Simulation summary

Task: estimate the LDA result for a 2D sheet of GeSe (R-3m) (1 layer thick).
Answer: ΔE_f -0.04 eV per atom